Computed values

LaCu3Ni4O12 [Im-3], (110) surface, slab: large by learned potential, on a structure that it relaxed and DFT didn't => adsorption energy of H2O predicted by a machine-learned interatomic potential on its own optimized structure, with no DFT optimization -1.19 eV, adsorption energy of NH3 predicted by a machine-learned interatomic potential on its own optimized structure, with no DFT optimization -1.36 eV, adsorption energy of H2O relative to that of NH3 from a machine-learned interatomic potential (geometry optimized with the potential, not with DFT) 0.17 eV
KSr2Si3O8(OH) [P-1] by DFT-r2SCAN => ρ 3.37 g/cm^3, energy relative to competing phases 27 meV atom⁻¹, atomization energy per atom 5.79 eV/atom